dissociation step *Rh(CH2CHCH2)(CO)2 → *Rh(CH2CHCH2)(CO) + *CO on the (100) facet of Rh by RPBE//rev-vdW-DF2 (remark: this method puts whole depositions too far uphill) → reaction energy for separately adsorbed reactants and products -0.25 eV
the reaction MoCl5* + SiH3* → MoCl4* + SiH3Cl* on Mo/Si-terminated tetragonal MoSi2(110) by RPBE//rev-vdW-DF2 (remark: this method puts whole depositions too far uphill) → reaction energy for separately adsorbed reactants and products -0.35 eV
the reaction Ru(dmbd)(CO)2* → Ru(dmbd)(CO)* + CO* on Al/Ru-terminated RuAl(110), dmbd: 2,3-dimethylbutadiene by r2SCAN+rVV10//rev-vdW-DF2 (remark: this method puts whole depositions too far uphill; the slab's lower magnetic state isn't used) → reaction energy for separately adsorbed reactants and products -0.29 eV
the reaction SiH3Cl* → SiH3* + Cl* on Ni/Si-terminated NiSi(111) precovered with 1.9 (EtCp) per nm², 1.54 nm² cell by RPBE//rev-vdW-DF2 (remark: not checked against measurements; an adsorbed state may be short-lived) → reaction energy for separately adsorbed reactants and products -1.47 eV
reaction ZrCp2Cl2* + AlH3* → ZrCp2Cl* + AlH3Cl* on Al-terminated D023-ZrAl3(110) by optB88-vdW//rev-vdW-DF2 (remark: this method puts whole depositions too far uphill) → reaction energy for separately adsorbed reactants and products -0.14 eV
Ir(100): SiHOC(CH3)(CHC(CH3)(O))* -> SiOC(CH3)(CHC(CH3)(O))* + H* by rev-vdW-DF2 (remark: not checked against measurements) → reaction energy for separately adsorbed reactants and products -0.42 eV
reaction C2* → 2 C* on Al/Cu-terminated θ-CuAl2(101) by r2SCAN+rVV10//rev-vdW-DF2 (remark: not checked against measurements; the surface itself rearranges) → reaction energy for separately adsorbed reactants and products 0.33 eV